Q: What does r2SCAN give for monoclinic HoLiMgN4W (Pc, #7)?
A: The density ρ is 6.71 g/cm³ and the energy above the lowest-energy combination of other phases is 16 meV/atom.

Q: What does rVV10 give for rhombohedral GeIn2Te4 (R-3m, #166)?
A: The mean atomic volume is 32 A^3/atom.

Task: estimate the HSE06 result for monoclinic BaLaMgO6Ta (C2/m, #12).
Answer: computed band gap 5.7 eV

Q: What does r2SCAN give for hexagonal C3Mo2Ti (P-6m2, #187)?
A: The r2SCAN square-wire resistivity ρ (w = 8 nm, T = 300 K, any SOC correction included) is 43.3 micro-ohm cm, the electron Drude lifetime τD at T = 300 K from r2SCAN, with spin–orbit correction if any is 28.3 fs, the phonon-limited resistivity at 77 K from the Ziman formula (r2SCAN, including any spin-orbit correction) is 1.27 micro-ohm cm, the ħω_p (r2SCAN, incl. any SOC correction) is 2.54 eV, the phonon-limited (1/ρ)(dρ/dT) at T = 300 K is 0.515 % per K and the resistivity anisotropy ρ_max/ρ_min (r2SCAN, with any spin-orbit correction) is 2.87.

Task: estimate the r2SCAN result for tetragonal CdHgPt2 (101) (I4/mmm, #139).
Answer: vacuum work function 4.3 eV

Task: estimate the r2SCAN result for cubic CaF24Ni8 (Pm-3, #200) (wavelength: 555, thickness: 200).
Answer: CIELAB a* 37, b* 2, CIE 1976 a,b chroma 37, solar absorptance of a flat surface 67 %, T_vis (daylight, 200 nm thick film) 17 % and width of the energy window where the principal components of Re ε differ in sign 0.00 eV

Task: estimate the r2SCAN+rVV10 result for Nd2ScInO6 (P31m).
Answer: mean atomic volume 15 A^3/atom

Q: What does r2SCAN give for InSi4P (C2)?
A: The computed band gap is 0.5 eV.

Q: What does r2SCAN give for trigonal Al2Cu3GaO6 (01-13) (P-3m1, #164)?
A: The γ_surf is 1.2 J m⁻².

Task: estimate the r2SCAN+rVV10 result for orthorhombic Al3SbTe3 (Amm2, #38).
Answer: shear modulus 13 GPa and elastic modulus (E) 34 GPa

Task: estimate the PBEsol result for hexagonal C3NbZr2 (P6_3/mmc, #194).
Answer: mean atomic volume 12 A^3/atom

Task: estimate the PBEsol result for YSc2P2S (Immm).
Answer: ΔEf -1.8 eV/atom

Q: What does r2SCAN+U give for orthorhombic K3Ni2O4 (Cmcm, #63)?
A: The net spin moment is 0.0 μB per atom.

Q: What does r2SCAN+U+rVV10 give for rhombohedral MgNiO2 (R-3m, #166)?
A: The density ρ is 5.22 g/cm³ and the energy above the lowest-energy combination of other phases is 12 meV/atom.

Task: estimate the HSE06 result for Ge2SeS (P21/m).
Answer: Nv*K* (electrons, HSE06) 4.9, smallest principal electron effective mass (HSE06) 0.09 m_e, largest principal electron effective mass (HSE06) 1.70 m_e, min[E_CB2(k) − E_CB1(k)] for k near the CBM (HSE06) 0.58 eV, assured HSE06 conduction-band complexity factor 4.8 and assured HSE06 electron DOS effective mass 0.70 m_e

Task: estimate the Boltzmann equation in r2SCAN+U result for monoclinic AlB2O6Ti (P2/c, #13) (remark: without scattering by spins).
Answer: lattice thermal conductivity anisotropy κ_max/κ_min at 300 K (r2SCAN+U, BTE) 1.37, r2SCAN+U BTE phonon thermal conductivity κph in the direction of poorest heat conduction at 300 K 12.96 W/(m·K) and average lattice thermal conductivity at 300 K from the Boltzmann transport equation with r2SCAN+U 15.34 W/(m·K)